First-principles data

SnCo₂Fe₂Ti₂Ge in P4mm, no. 99 by DFT-r2SCAN → formation energy -0.3 eV/atom